## a Si vacancy near the interface of HfO2/SiO2 on Si(001), 1.7 Å into the Si from interface 1, the upper (001) face of Si against SiO2, at a site bonded to 4 Si
HSE06 results
remark: one site in one model; includes a wider rearrangement of the stack; this method missed its lab check
vertical trap level E_T − E_V(Si) for charge 0 → -1: 0.84 eV
relaxation energy after the vertical transition from charge 0 to -1: 0.20 eV
vertical trap level E_T − E_V(Si) for charge -1 → 0: 0.47 eV
relaxation energy after the vertical transition from charge -1 to 0: 0.18 eV
ΔQ (0/-1): 2.3 amu^½ Å

## V_Si near the HfO2/Si(001) interface, 1.6 Å into the Si from interface 2, the lower (001) face of Si against HfO2, at a site bonded to 4 Si
HSE06 results
remark: one site in one model; a metastable level; a nearby site is lower; a lower state of another sort isn't counted; includes a wider rearrangement of the stack; not converged with the cell's size; a charge may be bound only by the small cell; this method missed its lab check; includes rebonding
vertical trap level E_T − E_V(Si) for charge 0 → -1: 1.09 eV
relaxation energy after the vertical transition from charge 0 to -1: 0.72 eV
ΔQ (0/-1): 22.1 amu^½ Å

## N_Si point defect near the SiO2/Si(001) interface, Δz = 1.5 Å into Si from interface 2, bonded to 2 O, 2 Si
HSE06 results
remark: one site in one model; one charge is only metastable; a nearby site is lower; a lower state of another sort isn't counted; includes a wider rearrangement of the stack; its rebonding leaves an atom further out short of a bond; this method missed its lab check; includes rebonding
vertical trap level E_T − E_V(Si) for charge -2 → -1: 0.62 eV
relaxation energy after the vertical transition from charge -2 to -1: 3.46 eV
ΔQ (-1/-2): 13.8 amu^½ Å

## V_Si near the Si2N2O/Si(001) interface, 5.0 Å on the Si side of interface 2, site bonded to 4 Si atoms
HSE06 results
remark: one site in one model; a nearby site is lower; a lower state of another sort isn't counted; this method missed its lab check; includes rebonding
vertical trap level E_T − E_V(Si) for charge 0 → -1: 1.21 eV
relaxation energy after the vertical transition from charge 0 to -1: 0.29 eV
vertical trap level E_T − E_V(Si) for charge -1 → 0: 0.61 eV
relaxation energy after the vertical transition from charge -1 to 0: 0.32 eV
ΔQ (0/-1): 3.7 amu^½ Å